First-principles data

Ba2TcH7 (space group Cm), +2.25% shear strain between [001] and [010] by PBEsol -> E_strain 0.167 meV per atom, shear stress 0.173 GPa
tetragonal Sc2SbTe (space group P4/mmm) by HSE06 (remark: doubtful: it includes the strain energy of another functional's geometry) -> E − E(R-3m) 4.33 meV per atom
tetragonal Ba2Ga2AlSi (space group P-4m2) by MS0 (remark: doubtful: it includes the strain energy of another functional's geometry) -> BaGaAl–BaGaSi mixing energy (P4/nmm endmembers as reference) 13.72 meV per atom
monoclinic La2Zn2AsP (space group C2/m) by r2SCAN+SOC -> electronic density of states near the Fermi level (within about 0.4 eV) 0.365 states/eV per atom
orthorhombic TiCoIrAl (space group Pmmm) by PBEsol -> total magnetic moment per atom 0.20 μB per atom
orthorhombic Ga3PAsSb (space group Imm2) by MS0 -> directionally averaged hole effective mass (harmonic mean) 0.107 m_e
MgPdTe (space group F-43m) by r2SCAN -> volumetric mass density 6.676 g/cm³, average nearest-neighbor distance 2.753 Å, a 6.358 Å, mean distance between the magnesium site and the 4 closest atoms 2.753 Å
rhombohedral PbSnTe2 (space group R3m), -1.2% [1-100] uniaxial strain by r2SCAN -> E_strain 0.587 meV per atom, applied uniaxial stress (σ > 0 for tension) -0.440 GPa
Ca2OSe (space group I-42d) by HSE06 -> calculated smallest valence-to-conduction band gap at the same k-point 3.891 eV
trigonal Cs2NaIrCl6 (space group P-3m1) by MS-PBEl (remark: doubtful) -> electron effective mass m* 1.89 m_e
trigonal CsK2ScP2O8 (space group P-3m1), -2.4% [11-20] uniaxial strain by r2SCAN -> lowest q = 0 optical phonon frequency ν_opt (minus sign if imaginary) 37.88 cm^-1, mean high-frequency relative permittivity 2.841, static refractive index n(0) averaged over directions 1.686
Al4N2PAs (space group R3m) by LDA (remark: doubtful: it includes the strain energy of another functional's geometry) -> E_f -0.81 eV per atom